compound & case & method & electronic density of states near the Fermi level (within about 0.2 eV) [states/eV per atom] \\
\hline
Ca1 Pd2 Sn1 & slab model of the (100) surface, around 8 Å in thickness, indices relative to the ordered structure's axes & vdW-DF3-opt2 & 0.550 \\